{"formula": "tetragonal ordered In0.5Ga0.5Sb", "sg": "P-4m2, tetragonal", "case": "(3,3) superlattice", "xc": "DFT (PBE)", "average volume per atom [A^3/atom]": 33.2}
{"formula": "monoclinic Li2Cu2TiS4", "sg": "Cm, monoclinic", "case": "(2,2) superlattice", "xc": "PBE+rVV10L", "me* [m_0]": 1.30}
{"formula": "tetragonal Ti2FeNiSn2", "sg": "P-4m2, tetragonal", "case": "(2,2) superlattice", "xc": "DFT (LDA)", "DOS within ~0.4 eV of EF [states/eV per atom]": 0.961, "DOS spin polarization near EF [%]": -29.13, "max. atomic spin moment ms [Bohr magnetons]": 1.163}
{"formula": "TaNbAsP", "sg": "Pm", "case": "2 + 2 superlattice", "xc": "WC", "remark": "doubtful: it includes the strain energy of another functional's geometry", "E_form [eV/atom]": -0.84}
{"formula": "MnBi2Te4", "case": "atomically thin sheet, two stacked monolayers, same orientation, tellurium above deeper-lying tellurium", "xc": "PBE+D3(BJ)", "lattice parameter a [Å]": 4.261, "avg. NN distance rNN [Å]": 2.965, "thickness between the outermost atoms [Å]": 24.28, "center-to-center interlayer distance [Å]": 13.47}
{"formula": "trigonal ordered Hf0.5Zr0.5SnS3Se", "sg": "P3m1, trigonal", "case": "(1,1) superlattice", "xc": "PBE+D3(BJ)", "hole conductivity effective mass (directional harmonic mean) [m_0]": 0.310}
{"formula": "trigonal NbWMo2C2Si2", "sg": "P3m1, trigonal", "case": "(2,2) superlattice", "xc": "DFT (r2SCAN)", "average volume per atom [A^3/atom]": 12.9}
{"formula": "monoclinic CsLuSeS", "sg": "P21/m, monoclinic", "case": "(2,2) superlattice", "xc": "DFT (r2SCAN)", "average volume per atom [A^3/atom]": 29.6}
{"formula": "Li3PS4", "sg": "I-42m", "xc": "DFT (PBE)", "ρ_calc [g/cm^3]": 1.886, "avg. NN distance rNN [Å]": 2.211, "lattice parameter a [Å]": 5.580, "lattice parameter c [Å]": 10.18, "average bond length from S to its 4 closest atoms [Å]": 2.360}
{"formula": "HfCo2Si", "sg": "P4/mmm", "xc": "DFT (r2SCAN)", "remark": "doubtful: it includes the strain energy of another functional's geometry", "E_form [eV/atom]": -0.33}
{"formula": "tetragonal Ba4BiSb", "sg": "I4mm, tetragonal", "case": "(1,1) superlattice", "xc": "SCAN", "DOS within ~0.4 eV of EF [states/eV per atom]": 0.532}
{"formula": "trigonal TaMoSe2S2", "sg": "P3m1, trigonal", "case": "(4,4) superlattice", "xc": "SCAN", "remark": "doubtful: it includes the strain energy of another functional's geometry", "E_form [eV/atom]": -0.90}